| Crystal | System | Theory | Remark | Screening function at an interatomic distance of 0.4 Å | Screening function at an interatomic distance of 0.45 Å | Screening function at an interatomic distance of 0.5 Å | Screening function at an interatomic distance of 0.6 Å | Screening function at an interatomic distance of 0.7 Å | Screening function at an interatomic distance of 0.8 Å |
|---|---|---|---|---|---|---|---|---|---|
| an isolated pair of neutral Sb and Tl atoms | lowest electronic state found, the interaction energy over the bare nuclei's repulsion | scalar-relativistic r²SCAN | not checked against measurements | 0.0598 | 0.0472 | 0.0381 | 0.0257 | 0.0175 | 0.0120 |